DFT-r2SCAN predicts that ordered Mg₀.₆₂₅Hg₀.₃₇₅ (P6₃/mcm, #193) has an E_f of -0.23 eV/atom. In experiments on it, the formation enthalpy is -217 kJ/mol for Mg5Hg3 (298 K, Knudsen effusion mass spectrometry).
DFT-r2SCAN gives Ca23Hf4MoO32 (Cmmm) an E_f of -3.26 eV/atom.
DFT-r2SCAN predicts that IrSiY (P2₁3, #198) has an E_f of -1.08 eV/atom.
r2SCAN+rVV10 gives Er4PdHg (F-43m) an E_f of -0.59 eV/atom.
DFT-r2SCAN gives Co₃Lu (Pm3̄m, #221) an E_f of 0.11 eV/atom.
DFT-r2SCAN predicts that AuF₆O₂SSb (P2₁/c, #14) has an E_f of -1.75 eV/atom.
r2SCAN+rVV10 gives 6H-perovskite Ba₃MgO₉Sb₂ an E_f of -2.61 eV/atom.
DFT-r2SCAN gives Co₂Ga₃ (P3̄m1, #164) an E_f of -0.16 eV/atom.
DFT-r2SCAN gives LaNbSi (P4/nmm, #129) an E_f of -0.61 eV/atom.
DFT-r2SCAN gives ReO3-type scandium trifluoride an E_f of -4.26 eV/atom. Measurements on ScF3 (Pm-3m) find a formation enthalpy of -4.2214 eV/atom (298 K).
DFT-r2SCAN predicts that CHf₂N (R3̄m, #166) has an E_f of -1.58 eV/atom.
DFT-r2SCAN gives antiperovskite CuFe₃N an E_f of 0.00 eV/atom.
DFT-r2SCAN gives Fe4Co (I4/mmm) an E_f of -0.11 eV/atom.
r2SCAN+rVV10 predicts that Cs₂Mg₃P₄Sn (Cm, #8) has an E_f of -0.67 eV/atom.
r2SCAN0 predicts that Ba7PtAl16O32 (P1) has an E_f of -3.23 eV/atom.
DFT-r2SCAN gives yavapaiite-type BaO₈P₂Sn an E_f of -2.59 eV/atom.
DFT-r2SCAN predicts that Ga₃Ru₄Zr (R3̄m, #166) has an E_f of -0.49 eV/atom.
DFT-r2SCAN predicts that La6MoO12 (R-3) has an E_f of -3.44 eV/atom.
DFT-r2SCAN gives V3CrIr4 (P4/mmm) an E_f of -0.48 eV/atom.
DFT-r2SCAN predicts that S₄SnZn₂ (I4̄2m, #121) has an E_f of -0.73 eV/atom.
DFT-r2SCAN predicts that Be₃₆C₃₅GeN₇₂ (I4̄2m, #121) has an E_f of -0.51 eV/atom.
HSE06+D3 predicts that HfO₃₂Se₁₅ (Cm, #8) has an E_f of -0.81 eV/atom.
HSE06+D3 gives RhS₁₆W₇ (Amm2, #38) (without spin polarization) an E_f of -0.75 eV/atom.
r2SCAN+rVV10 gives AuHg₇In₃₂Se₂₄ (P1, #1) an E_f of -0.40 eV/atom.